Simulation summary

crystal & system & method & remark & O K-edge absorption cross section at the 1st of 2 peaks [Mb] & O K-edge XAS intensity at the top of peak 2 of 2 (as a cross section) [Mb] \\
\hline
a-GaZnO (Ga:Zn = 1:1) & O atom (neighbours Ga at 1.85 Å (which has 4 O), Ga at 1.86 Å (5 O), Zn at 2.00 Å (4 O); 1.65 Å from the defect) at an O vacancy (charge +2; the missing O was bonded to 2 Ga and 1 Zn; nearest metals Zn at 1.8 Å, Ga at 2.0 Å, Ga at 2.4 Å, Ga at 3.0 Å and Zn at 3.2 Å), broadened by 1 eV, energy scale aligned to the experimental peak of ZnO & r2SCAN with a full core hole & not checked against measurements; a learned potential made the glass & 1.32 & 0.54 \\